With r2SCAN+rVV10, we obtain for a freestanding Hf0.5Zr0.5O2 membrane with (100) faces and 6 cation layers, derived from the polar oIII polymorph (Pca2_1) (polar axis c, Hf and Zr in alternate planes, with 2 × (O replaced by 2 F) on each face per 26 Å² cell) (remark: not checked against measurements) a mean bond length in cation layer 1 (counted from the polarization's positive face) of 2.090 Å, a mean bond length in cation layer 2 (counted from the polarization's positive face) of 2.142 Å, a mean bond length in cation layer 3 (counted from the polarization's positive face) of 2.140 Å, a mean bond length in cation layer 4 (counted from the polarization's positive face) of 2.140 Å, a mean bond length in cation layer 5 (counted from the polarization's positive face) of 2.142 Å and a mean bond length in cation layer 6 (counted from the polarization's positive face) of 2.085 Å.
Calculations on a free-standing (112) film of 8 cation layers cut from tetragonal (P42/nmc) ZrO2 (indexed on a 3.6 × 3.6 × 5.2 Å cell, with 3 × (O added as a peroxide) on each face per 37 Å² cell) with r2SCAN+rVV10 (remark: not checked against measurements) yield a mean bond length in cation layer 1 (counted from the surface, mean of both faces) of 2.158 Å, a mean bond length in cation layer 2 (counted from the surface, mean of both faces) of 2.127 Å, a mean bond length in cation layer 3 (counted from the surface, mean of both faces) of 2.185 Å and a mean bond length in cation layer 4 (counted from the surface, mean of both faces) of 2.143 Å.